- cubic MgLaAgIn (space group No. 216), (110)-oriented surface, 10.3 Å film: r²SCAN WF 3.5 eV
- MnFeAs (space group P-62m), (10-10) surface, 21.4 Å film: r²SCAN average nearest-neighbour interatomic distance 2.422 Å, z_max − z_min of the slab's atomic positions 20.71 Å, min. internuclear distance 2.329 Å
- monoclinic Ba2CoSi2O7, nitrogen substituting for oxygen (N_O) (site 2 of 4), 1 in 28: HISS theoretical largest energy gap near the Fermi level 3.471 eV, theoretical HOMO-LUMO gap 3.471 eV, total spin magnetic moment of the cell 13 Bohr magnetons, maximum local spin moment 2.744 Bohr magnetons
- monoclinic ordered HfSe0.5S0.5Te (space group No. 12): LDA (remark: doubtful: it includes the strain energy of another functional's geometry) mixing enthalpy with respect to P2/m HfSTe and P2/m HfSeTe 3.294 meV/atom
- Co3NiO8 (space group R-3m): HSE06 maximum local spin moment 1.067 Bohr magnetons
- orthorhombic ordered In0.5Al0.5S (space group No. 62): rev-vdW-DF2 enthalpy of formation -0.9 eV atom⁻¹
- tetragonal MgZr2Pt2 (space group No. 127), neutral interstitial hydrogen atom (H_i), 30-atom cell: vdW-DF2 mean density of states in a window of roughly ±0.4 eV centred on EF 0.636 states/eV per atom
- cubic NiBiSe (space group No. 198): HISS theoretical band gap 0.0 eV
- hexagonal Sc4AlN3 (space group No. 194): r²SCAN enthalpy of formation -1.8 eV atom⁻¹
- ScTaS4 (space group P2/m), sheet, 1 layer: r2SCAN+D3(BJ) E_vac − E_VBM 6.4 eV
- Pt2Cu3 (space group P42/m), (001) surface, 7.6 Å film: PET-OMAD-S (machine-learned potential) γ_surf 2.0 J m⁻²
- trigonal Ti3Cr3CN5 (space group No. 156), phosphorus substituting for nitrogen (P_N) (site 1 of 5), 1 in 20: r²SCAN (remark: not the ground state; doubtful: two programs disagree under PBEsol) spin polarisation near the Fermi level 32.91 %, total spin magnetic moment of the cell 32.7 Bohr magnetons
- trigonal CdZn2S2Te (space group No. 156), (11-20)-oriented surface, 10.2 Å film: WC conduction band minimum below the vacuum level 3.8 eV
- Ba2HgO2Br2 (space group C2/m), S substituting for Br, 1 in 8: AM05 theoretical largest energy gap near the Fermi level 2.175 eV, theoretical HOMO-LUMO gap 0.535 eV
- monoclinic Ag2MnF6 (space group No. 12), mercury substituting for silver (Hg_Ag), 1 in 6: PBEsol theoretical largest energy gap near the Fermi level 0.906 eV, theoretical HOMO-LUMO gap 0.096 eV
- CaGeO3 wollastonite (space group P-1), Cu substituting for Ge (site 2 of 3), 1 in 6: HSE06 theoretical largest energy gap near the Fermi level 2.595 eV, theoretical HOMO-LUMO gap 2.029 eV, total spin magnetic moment of the cell 3 Bohr magnetons, maximum local spin moment 1.085 Bohr magnetons